Computed values

Formula; Symmetry; Method; Remark; Formation energy from the elements [eV per atom]
Nb-Zr-Ag compound NbZrAg; #107; r²SCAN; -; 0.07
Sn3S2Se4; P-3m1; HSE06+D3(BJ); doubtful: it includes the strain energy of another functional's geometry; -0.48
Sn6SiO8; F-43m; GGA-PBEsol; -; -1.64
Ni-Cu-In compound Ni2CuIn; #123; r²SCAN; -; -0.05
Cs3RbCu2AsP; Pm; LDA; doubtful: it includes the strain energy of another functional's geometry; -0.33
Hf-Ti-V-Mn compound HfTiV4Mn6; #139; SevenNet-0 (machine-learned potential); -; -0.24
TiTaAlC; P63mc; BEEF-vdW; -; -0.68
Al3AsSb2; #115; GGA-PBEsol; -; -0.20
Hf3Si4C7; #160; r2SCAN+SOC; doubtful: it includes the strain energy of another functional's geometry; -0.20
AlB3N3P; #160; GGA-PBEsol; -; -0.70
NbAlN2; I41/amd; r²SCAN; -; -1.12
Ga2Cd4AgNaSe8; #6; LAK; doubtful: it includes the strain energy of another functional's geometry; -0.81
Ga3AlP3Sb; #156; GGA-PBEsol; -; -0.31
Mg4PtCu; I422; TM; -; -0.32
barium palladium phosphide (BaPdP); #194; LDA; -; -0.99
LiGeP2; #122; MACE-MPA-0 (machine-learned potential); -; -0.14